First-principles data

Crystal; System; Functional; Remark; out-of-plane IR intensity per cell [km/mol]
hydroxylated m-HfO2(-111) surface (OH coverage: 2.3 nm⁻² terminal, 2.3 nm⁻² bridging); band of the bend of OH bonded to Hf (one mode per cell) at the reacting site before the step O-H* + RuCp2 → O-Ru(C5H5)* + CpH, simulation cell of 1.3 nm²; rev-vdW-DF2; not checked against measurements; 17
α-quartz SiO2(10-10) with a vicinal OH density of 7.6 per nm²; "band of the bend of OH bonded to Si (the lower in wavenumber of 2 such; one mode per cell) at the reacting site after the step O-H* + HfCl4 → O-HfCl3* + HCl, simulation cell of 1.3 nm²"; rev-vdW-DF2; "not checked against measurements; the product may have lower forms"; 30